First-principles data

| Compound | Symmetry | Method | Result |
|---|---|---|---|
| Hf2CaSrO6 | R3 | r2SCAN+rVV10 | decomposition energy (negative if stable) 23 meV/atom |
| Sn4Pt2Rh (0001) surface | R-3m | BEEF-vdW, on RPBE's structures | BEEF-vdW adsorption energy of OH -0.12 eV; BEEF-vdW adsorption energy of OOH 3.09 eV; OH adsorption energy minus OOH adsorption energy using the BEEF-vdW functional -3.22 eV |
| Hf6Sc8N9 | R3m | DFT (r2SCAN) | volume per atom 13.9 Å³/atom |
| YHO | P21/c | PBE0 | formation energy -2.37 eV atom⁻¹ |
| Cu6NiCo8 | P3m1 | DFT (r2SCAN) | modulus of elasticity in shear 81 GPa; Young's modulus 213 GPa |
| ZnCu23As7PoS32 | P1 | r2SCANh | calculated energy band gap 0.90 eV |
| TaBr3Cl (20-1) surface | C2/m | DFT (r2SCAN) | γ_surf 0.03 J m⁻² |
| Ba23GeSb8(BO3)8 | P3m1 | DFT (r2SCAN) | bulk elastic modulus 44 GPa |